hexagonal La2O3 (P-3m1), F on O's site next to Hf on La's site, charge -1, spin 1/2, on the O site with 6 La at a mean 2.73 Å, about C1 symmetry, nucleus: La with 7 O at 2.32 to 2.73 Å, 3.85 Å from the atom with the most spin / DD-PBE0 on HSE06 geometries (remark: the cell is far too small for this state; the isotropic part lacks core polarization) / isotropic HFCC for lanthanum-139: 25.1 MHz / anisotropic HF constant b of ¹³⁹La (defined by A∥ = a + 2b): -0.41 MHz